Simulation summary

Calculations on Si_{Ga} in Rh7Ga (No. 225) (1 out of 4) with r2SCAN yield a density of states N(E) averaged over approximately E_F ± 0.4 eV of 0.979 states/eV per atom.

With MS-PBEl, we obtain for Te_{Se} (next to 3 Ba and 3 La) in BaLa2Se3 (No. 164) (1 out of 12) a density of states N(E) averaged over approximately E_F ± 0.4 eV of 0.444 states/eV per atom.

Calculations on TaCoSi (Pnma) with r2SCAN yield a density of states N(E) averaged over approximately E_F ± 0.4 eV of 0.392 states/eV per atom.

Calculations on CdGaBiTe (No. 8) with AM05 yield a density of states N(E) averaged over approximately E_F ± 0.4 eV of 0.074 states/eV per atom.

With r2SCAN+rVV10, we obtain for Sb_{Si} in Y2Cr2CSi2 (No. 12) (1 out of 8) a density of states N(E) averaged over approximately E_F ± 0.4 eV of 0.515 states/eV per atom.

Calculations on a neutral Sr vacancy in SrLa2P (Cm) (36-atom cell) with PBEsol yield a density of states N(E) averaged over approximately E_F ± 0.4 eV of 1.286 states/eV per atom.

Calculations on Cr_{Mn} in V3MnGa2C2 (No. 156) (1 out of 4) with r2SCAN+rVV10 yield a density of states N(E) averaged over approximately E_F ± 0.4 eV of 0.477 states/eV per atom, a spin polarization around the Fermi energy of -5.95 % and a largest local spin magnetic moment μ_spin of 2.835 μB.

With HSE03, we obtain for Mn_{Cu} in Ta2CuAl5 (No. 123) (1 out of 4) a density of states N(E) averaged over approximately E_F ± 0.4 eV of 0.386 states/eV per atom, a spin polarization around the Fermi energy of 6.12 %, a total spin moment per cell of 4.197 μB and a largest local spin magnetic moment μ_spin of 4.108 μB.

With PBEsol, we obtain for TiNb2AlC3 (No. 160) a density of states N(E) averaged over approximately E_F ± 0.4 eV of 0.431 states/eV per atom.

Calculations on In_{Sb}⁰ in Ti4InSbN2 (No. 187) (calculated in a cell of 32 atoms) with HSE06 yield a density of states N(E) averaged over approximately E_F ± 0.4 eV of 0.458 states/eV per atom.

Calculations on Co_{Al}⁰ in CoAlSi (No. 216) (calculated in a cell of 24 atoms) with vdW-DF3-opt1 yield a density of states N(E) averaged over approximately E_F ± 0.4 eV of 0.598 states/eV per atom.

Calculations on AgCu3 (No. 123) with r2SCAN yield a density of states N(E) averaged over approximately E_F ± 0.4 eV of 0.278 states/eV per atom.

Calculations on Sb substituting for Te (site 2 of 4) in Mo3VTe8 (Pmm2) (1 in 16) with r2SCAN+rVV10 yield a density of states N(E) averaged over approximately E_F ± 0.4 eV of 0.455 states/eV per atom, a spin polarization around the Fermi energy of -9.34 %, a total spin moment per cell of 1.471 μB and a largest local spin magnetic moment μ_spin of 1.301 μB.

With r2SCAN+rVV10, we obtain for Sc_{Ta} (next to 12 Co and 4 Ta) in TiTa3Co8 (No. 115) (1 out of 6) a density of states N(E) averaged over approximately E_F ± 0.4 eV of 1.047 states/eV per atom, a spin polarization around the Fermi energy of -4.68 %, a total spin moment per cell of 20.29 μB and a largest local spin magnetic moment μ_spin of 1.469 μB.

Calculations on V_{Ag}⁰ in AgCu9 (No. 47) (calculated in a cell of 40 atoms) with r2SCAN yield a density of states N(E) averaged over approximately E_F ± 0.4 eV of 0.287 states/eV per atom.

Calculations on Si_{Ga} in AgCu2GaS4 (No. 121) (1 out of 4) with HSE06 yield a density of states N(E) averaged over approximately E_F ± 0.4 eV of 0.506 states/eV per atom.

With r2SCAN+SOC, we obtain for V_{Ir}⁰ in Sc2IrPd3Si4 (No. 115) (calculated in a cell of 40 atoms) a density of states N(E) averaged over approximately E_F ± 0.4 eV of 0.420 states/eV per atom.

With PBEsol, we obtain for Sc2CoAl3 (No. 194) a density of states N(E) averaged over approximately E_F ± 0.4 eV of 0.754 states/eV per atom.

With r2SCAN, we obtain for Li_{Mn}⁰ in LiZrMn2Se6 (No. 164) (calculated in a cell of 30 atoms) a density of states N(E) averaged over approximately E_F ± 0.4 eV of 0.314 states/eV per atom, a spin polarization around the Fermi energy of 67.26 %, a total spin moment per cell of 15.15 μB and a largest local spin magnetic moment μ_spin of 3.773 μB.

Calculations on NbVIr2 (No. 123) with r2SCAN yield a density of states N(E) averaged over approximately E_F ± 0.4 eV of 0.945 states/eV per atom and a NbIr–VIr mixing energy (P4/mmm endmembers as reference) of 14.96 meV per atom.

With r2SCAN+rVV10, we obtain for Ta4RhSn (I422) a density of states N(E) averaged over approximately E_F ± 0.4 eV of 0.787 states/eV per atom.

With PBEsol, we obtain for Sn_{i}⁰ in InSnSe3 (No. 2) (calculated in a cell of 30 atoms) (remark: doubtful: the average over energy may be far from the value at the Fermi level itself, and can even change the other way) a density of states N(E) averaged over approximately E_F ± 0.4 eV of 0.216 states/eV per atom.

With HSE06, we obtain for Sn_{Ga} in ordered LaIn0.5Ga0.5 (No. 123) (1 out of 8) a density of states N(E) averaged over approximately E_F ± 0.4 eV of 0.415 states/eV per atom.

Calculations on Ti2CuPtAl4 (P4/mmm) with r2SCAN (remark: doubtful: the average over energy may be far from the value at the Fermi level itself, and can even change the other way) yield a density of states N(E) averaged over approximately E_F ± 0.4 eV of 0.434 states/eV per atom.